Calculated properties

According to r2SCAN meta-GGA, MoW [P4/nmm] has a volume of 16 Å³ per atom.
At the r2SCAN meta-GGA level, Hf3B2 [P4/mbm] shows a volume of 15 Å³ per atom.
At the OFR2 level, Mn4Fe2PbSn [P-4m2] (remark: not the ground state; doubtful: the cells may be in different spin or electronic states, so their differences needn't come from the stated change) shows a density of states within about 0.2 eV of the Fermi energy of 0.891 states/eV per atom, an electron spin polarization in an energy window around E_F of -14.28 % and a highest spin magnetic moment among all atomic sites of 2.998 Bohr magnetons.
At the rev-vdW-DF2 level, Ag4Ga4Se7Te [P3m1] shows a ΔH_f of -0.1 eV per atom.
At the GFN1-xTB (tight binding) level, Ti2SnPtS8 [P2/m] (+1% (001) biaxial strain) (remark: doubtful: it relaxed to a cell whose proportions differ from the given one's by over 8%) shows a volume of 17 Å³ per atom.
At the r2SCAN meta-GGA level, Sr4ZnCdSi4O2S12 [P-4] (+1% uniaxial strain along [100]) shows a volume of 23 Å³ per atom.
According to vdW-DF-cx, MoP2 (molybdenum diphosphide) [Cmc21] (uniaxially strained by +0.75% along [100]) has a density of states within about 0.2 eV of the Fermi energy of 0.175 states/eV per atom.
According to RPA@PBEsol, FePtNi2 [P4/mmm] (remark: doubtful: it includes the strain energy of another functional's geometry) has a ΔH_f of -0.2 eV per atom.
According to DFT-LDA, AgPbBi2Te4 [P2/m] (pressure: 2 GPa) has a calculated band gap of 0.0 eV.
At the PET-OMat-S (machine-learned potential) level, Fe7RhNi2 [P3m1] shows an elastic modulus C44 of 88.44 GPa, a polycrystalline Poisson's ratio ν (Hill average) of 0.156, a longitudinal sound speed in the polycrystalline material of 5.322 km s⁻¹, a polycrystalline transverse sound velocity of 3.398 km s⁻¹ and a θ_D from elastic constants of 499.2 K.
At the PET-OMat-S (machine-learned potential) level, Re4Fe2PtPd3 [P4mm] shows a lowest ω_opt(Γ) (< 0 if imaginary) of 63.96 cm^-1.
According to rigid-ion Morse (force field), GeSiO4 [P-421m] (+0.8% (100) biaxial strain) has a volume of 9 Å³ per atom.